Calculated properties

At the SevenNet-0 (machine-learned potential) level, RuAl₂ [I4/mmm] (uniaxial strain ∥ [100]: +2%) shows a lowest q = 0 optical phonon frequency ν_opt (minus sign if imaginary) of 149.4 cm⁻¹.
At the DFT-PBEsol level, VCr₂Sn [Fm-3m] (remark: doubtful) shows a lowest q = 0 optical phonon frequency ν_opt (minus sign if imaginary) of 190.4 cm⁻¹.
At the DFT-PBE level, ZrMoN₂ [P-3m1] shows a lowest q = 0 optical phonon frequency ν_opt (minus sign if imaginary) of 169.7 cm⁻¹.
According to PET-OMAD-S (machine-learned potential), Ta3VC4 [P21/m] has a lowest q = 0 optical phonon frequency ν_opt (minus sign if imaginary) of 83.65 cm⁻¹.
At the DFT-PBEsol level, LaSi [Cmcm] (same cell size and shape as YbSi) shows a lowest q = 0 optical phonon frequency ν_opt (minus sign if imaginary) of 108.1 cm⁻¹.
At the DFT-r2SCAN level, anti-CdCl2-type Cs₂O [R-3m] (+2.4% (0001) biaxial strain) shows a lowest q = 0 optical phonon frequency ν_opt (minus sign if imaginary) of 51.52 cm⁻¹, a relative permittivity ε_r (electronic contribution, averaged over directions) of 3.950 and an orientationally averaged refractive index in the long-wavelength limit of 1.988.
At the r2SCAN+rVV10 level, graphite (C) [P6₃/mmc] shows a lowest q = 0 optical phonon frequency ν_opt (minus sign if imaginary) of 50.72 cm⁻¹.
According to MACE-MPA-0 (machine-learned potential), Mg₂SiO₄ [P-3m1] (uniaxial strain ∥ [0001]: -1%) has a lowest q = 0 optical phonon frequency ν_opt (minus sign if imaginary) of 140.8 cm⁻¹.
According to optB88-vdW, Zn2AsBr [R3m] (+0.75% shear strain between [0001] and [1-100]) has a lowest q = 0 optical phonon frequency ν_opt (minus sign if imaginary) of 49.07 cm⁻¹.
According to SevenNet-l3i5+D3(BJ) (machine-learned potential), Ba2PbSnO6 [Fm-3m] has a lowest q = 0 optical phonon frequency ν_opt (minus sign if imaginary) of -100.7 cm⁻¹.
At the MACE-MPA-0 (machine-learned potential) level, PbHg₃SeTe₃ [P4/mmm] shows a lowest q = 0 optical phonon frequency ν_opt (minus sign if imaginary) of -42.36 cm⁻¹.
According to MACE-MPA-0 (machine-learned potential), La3TiSc2O9 [Cmmm] has a lowest q = 0 optical phonon frequency ν_opt (minus sign if imaginary) of -163.8 cm⁻¹.